First-principles data

CaEu2I6 (P-31m) by r2SCAN+rVV10 => nearest neighbours (Ca–I) 3.14 Å, nearest neighbours (Eu–I) 3.22 Å